DFT results

1. ScCoFeGe2 (I-4m2): HSE06 density of states within about 0.4 eV of the Fermi level 0.331 states/eV per atom
2. SrAuIn2Ge (I4mm), Na at the Sr position, 1 in 5: r2SCAN density of states within about 0.4 eV of the Fermi level 0.252 states/eV per atom